DFT results

sX-LDA run on Bi₂Sb₂STe₅ (P2/m, no. 10), ultrathin sheet, 2-layer finished: ionisation energy = 5.44 eV
r2SCAN meta-GGA run on PbSbO₂I(010) (P2₁/m, no. 11), film thickness 10.6 Å finished: ionisation energy = 5.63 eV
MVS run on Mg2Ga2S2Se3, sheet finished: ionisation energy = 5.33 eV
HSE06 hybrid DFT run on perovskite InCrO₃(001), film thickness 7.7 Å (remark: not the ground state) finished: ionisation energy = 6.30 eV
DFT-LDA run on KLi₂SbSe₄(100) (I4̄2m, no. 121), film thickness 7.0 Å finished: ionisation energy = 5.73 eV
DFT (PBEsol) run on PdNiF₆(112̄0) (R3̄, no. 148), film thickness 7.4 Å finished: ionisation energy = 8.03 eV
HSE12s run on Li₄SeO₅(001) (C2/c, no. 15), film thickness 7.8 Å finished: ionisation energy = 6.94 eV
HSE06 hybrid DFT run on CaGe₂As₂ (R3̄m, no. 166), ultrathin sheet, 2-layer finished: ionisation energy = 3.91 eV
r2SCAN+D4 run on boron monoselenide (P3̄m1, no. 164), ultrathin sheet, 3-layer finished: ionisation energy = 5.33 eV
mTASK run on ordered AgCl₀.₅Br₀.₅(100) (Fmm2, no. 42), film thickness 5.6 Å finished: ionisation energy = 5.86 eV
HSE06+D3(BJ) run on UNI (P4/nmm, no. 129), ultrathin sheet, 2-layer finished: ionisation energy = 4.89 eV
HSE06+D3 run on Hf3TiS2Se6 (C2), sheet, 1 layer finished: ionisation energy = 6.09 eV
DFT (PBEsol) run on Cs2Se, (010) film, about 10 Å thick, with Rb for the outermost Cs finished: ionisation energy = 3.01 eV
r2SCAN+D3(BJ)-ATM run on AlB₂N₃, O_{N} in a sheet, with 16.7% oxygen (remark: doubtful) finished: ionisation energy = 4.11 eV
HSE06@PBE run on cadmium(II) chloride (R3̄m, no. 166), ultrathin sheet, 1L nanosheet finished: ionisation energy = 8.92 eV
HSE06 hybrid DFT run on LuScS₂Br₂, ultrathin sheet finished: ionisation energy = 7.46 eV
HLE16 run on TlNbOF4 (C2), (100) surface, 9.3 Å film finished: ionisation energy = 9.84 eV
r2SCAN+D4 run on Ga₆Te₄SeS (Cm, no. 8), ultrathin sheet, 2-layer (remark: doubtful) finished: ionisation energy = 5.50 eV
DFT-LDA run on fergusonite LaNbO4 (C2/c), (110) surface, 14.6 Å film finished: ionisation energy = 5.60 eV
HSE06 hybrid DFT run on TiVO₄(110) (Pmma, no. 51), film thickness 4.0 Å (remark: doubtful) finished: ionisation energy = 5.00 eV
HSE06 hybrid DFT run on GaAlPAs(112̄0) (P3m1, no. 156), film thickness 5.9 Å finished: ionisation energy = 5.98 eV
HSE06 hybrid DFT run on Si2CGe (Cm), (010) surface, 10.0 Å film (remark: doubtful: this k-mesh is coarse for a metal) finished: ionisation energy = 5.05 eV
r2SCAN meta-GGA run on Al2CS (I-42d), (110) surface, 5.3 Å film finished: ionisation energy = 5.26 eV
mTASK run on NaBeP (P-6m2), (11-20) surface, 3.7 Å film finished: ionisation energy = 3.18 eV